Q: What does LAK give for TaV₂ Laves phase in Fd3̄m?
A: The D(E) averaged from about 0.4 eV below to about 0.4 eV above EF is 1.498 states/eV per atom.

Task: estimate the r2SCAN meta-GGA result for Na substituting for Ca in Ca2RuZn3 in R-3m (1 in 8).
Answer: D(E) averaged from about 0.4 eV below to about 0.4 eV above EF 0.434 states/eV per atom

Task: estimate the rVV10 result for neutral Vac(Se) (site 3 of 6) in TaW₃S₂Se₆ in Pm (cell size N_atoms = 24) (remark: doubtful: the average over energy may be far from the value at the Fermi level itself, and can even change the other way).
Answer: D(E) averaged from about 0.4 eV below to about 0.4 eV above EF 0.189 states/eV per atom

Task: estimate the DFT (PBEsol) result for a neutral Cu-on-Al antisite in ScCu2Al in Fm-3m (32-atom cell).
Answer: D(E) averaged from about 0.4 eV below to about 0.4 eV above EF 0.445 states/eV per atom

Q: What does r2SCAN+SOC give for neutral Ru(Ir) in Ru₃Ir₂Cu₂Al₃ in P1̄ (cell size N_atoms = 30)?
A: The D(E) averaged from about 0.4 eV below to about 0.4 eV above EF is 0.867 states/eV per atom.

Q: What does r2SCAN+rVV10 give for Ru(Rh) in RhAuSn₂ in P3̄m1 (sublattice concentration 1/9)?
A: The D(E) averaged from about 0.4 eV below to about 0.4 eV above EF is 0.441 states/eV per atom.

Q: What does r2SCAN-L give for YNb17C9 in R3m?
A: The D(E) averaged from about 0.4 eV below to about 0.4 eV above EF is 0.522 states/eV per atom.

Q: What does DFT (PBEsol) give for Ge(Si) in Sr₂RuRhSi₂ in P4̄m2 (12.5% Ge doping)?
A: The D(E) averaged from about 0.4 eV below to about 0.4 eV above EF is 0.529 states/eV per atom.

Q: What does SOGGA give for neutral Co(Ge) in Co₇Ge in Pmm2 (cell size N_atoms = 32)?
A: The D(E) averaged from about 0.4 eV below to about 0.4 eV above EF is 1.081 states/eV per atom, the spin polarisation near the Fermi level is -56.35 %, the cell spin magnetic moment is 43.6 μ_B and the maximum local spin moment is 1.638 μ_B.

Task: estimate the HSEsol result for a neutral Sc vacancy in Y3Sc2 in R-3m (35-atom cell).
Answer: D(E) averaged from about 0.4 eV below to about 0.4 eV above EF 1.331 states/eV per atom

Task: estimate the HSE06 hybrid DFT result for a neutral N vacancy (site 4 of 5) in Hf3Zr3CN5 in Pmm2 (24-atom cell).
Answer: D(E) averaged from about 0.4 eV below to about 0.4 eV above EF 0.266 states/eV per atom

Task: estimate the r2SCAN meta-GGA result for ordered Ba₀.₅Sr₀.₅LaTi₂O₆ in I4/mmm.
Answer: D(E) averaged from about 0.4 eV below to about 0.4 eV above EF 0.277 states/eV per atom and mixing energy relative to BaLaTi₂O₆ and SrLaTi₂O₆ in the P4/mmm structure 1.823 meV/atom

Task: estimate the HSE06 hybrid DFT result for Ti₄Ta₄C₇N in Fdd2 (two widely spaced dopants).
Answer: D(E) averaged from about 0.4 eV below to about 0.4 eV above EF 0.231 states/eV per atom

Task: estimate the DFT (PBEsol) result for neutral Vac(Se) in Ta₂InSe₂S₂ in Cm (cell size N_atoms = 35).
Answer: D(E) averaged from about 0.4 eV below to about 0.4 eV above EF 0.431 states/eV per atom

Task: estimate the DFT (PBEsol) result for V2Ni13 in P-1.
Answer: D(E) averaged from about 0.4 eV below to about 0.4 eV above EF 1.316 states/eV per atom

Task: estimate the rev-vdW-DF2 result for Pt(Nb) in Nb₃S₄ in P6₃/m (sublattice concentration 1/12).
Answer: D(E) averaged from about 0.4 eV below to about 0.4 eV above EF 0.403 states/eV per atom

Q: What does WC give for VCrGe2O8 in Imm2?
A: The D(E) averaged from about 0.4 eV below to about 0.4 eV above EF is 0.259 states/eV per atom, the spin polarisation near the Fermi level is 98.87 % and the maximum local spin moment is 2.061 μ_B.

Q: What does r2SCAN+rVV10 give for Cr3Se4 in P-1?
A: The D(E) averaged from about 0.4 eV below to about 0.4 eV above EF is 0.258 states/eV per atom and the maximum local spin moment is 3.333 μ_B.
Experimentally, Cr3Se4 (C2/m) has an ordered moment of 3 μB (for Cr, 4.2 K, Cr II site).

Task: estimate the DFT (PBEsol) result for P substituting for Se in Y2TeSe in P63/mmc (1 in 8).
Answer: D(E) averaged from about 0.4 eV below to about 0.4 eV above EF 0.328 states/eV per atom

Q: What does r2SCAN meta-GGA give for Ti₄WGe₃ in I4/mcm?
A: The D(E) averaged from about 0.4 eV below to about 0.4 eV above EF is 0.672 states/eV per atom.

Task: estimate the DFT (PBEsol) result for S(P) in Pd₇SnP₂Te₂ in I4/mmm (12.5% S doping).
Answer: D(E) averaged from about 0.4 eV below to about 0.4 eV above EF 0.401 states/eV per atom

Task: estimate the r2SCAN meta-GGA result for Cu₄Zn₃ in R3̄.
Answer: D(E) averaged from about 0.4 eV below to about 0.4 eV above EF 0.250 states/eV per atom

Task: estimate the TM result for Hf substituting for Zr (15-fold site) in Zr3AlS in Cmcm (1 in 18).
Answer: D(E) averaged from about 0.4 eV below to about 0.4 eV above EF 0.679 states/eV per atom

Q: What does BEEF-vdW give for ScTi₂Pt₉ in P4/mmm?
A: The D(E) averaged from about 0.4 eV below to about 0.4 eV above EF is 0.441 states/eV per atom.

Q: What does r2SCAN meta-GGA give for Ta₃MnRu₂ in P4/mmm?
A: The D(E) averaged from about 0.4 eV below to about 0.4 eV above EF is 0.701 states/eV per atom.

Q: What does r2SCAN+SOC give for Sc₂Pd₄ZnIn in R3̄m?
A: The D(E) averaged from about 0.4 eV below to about 0.4 eV above EF is 0.510 states/eV per atom.

Q: What does HISS give for neutral Vac(Fe) (site 4 of 4) in Fe₄Co₅Ni₇ in P2/m (cell size N_atoms = 32)?
A: The D(E) averaged from about 0.4 eV below to about 0.4 eV above EF is 0.223 states/eV per atom, the spin polarisation near the Fermi level is -10.30 %, the cell spin magnetic moment is 54.05 μ_B and the maximum local spin moment is 3.420 μ_B.

Task: estimate the MS-PBEl result for Ti₂Co₃Ga in P3̄m1.
Answer: D(E) averaged from about 0.4 eV below to about 0.4 eV above EF 0.353 states/eV per atom, spin polarisation near the Fermi level 81.95 % and maximum local spin moment 1.145 μ_B

Q: What does r2SCAN meta-GGA give for Y3Pt12Ga in P4/mmm?
A: The D(E) averaged from about 0.4 eV below to about 0.4 eV above EF is 0.605 states/eV per atom.

Task: estimate the r2SCAN+SOC result for Ca₉Ag₁₈Cd₂Ga₁₆ in Cm (intermediate pair).
Answer: D(E) averaged from about 0.4 eV below to about 0.4 eV above EF 0.465 states/eV per atom

Q: What does DFT (PBEsol) give for neutral C(N) (next to 5 Nb and 1 Ta) in Ta₂Nb₄CN₅ in C2/m (cell size N_atoms = 36)?
A: The D(E) averaged from about 0.4 eV below to about 0.4 eV above EF is 0.297 states/eV per atom.

Q: What does r2SCAN+SOC give for Ca₄AgAu₃Pb₈ in I4̄2m?
A: The D(E) averaged from about 0.4 eV below to about 0.4 eV above EF is 0.444 states/eV per atom.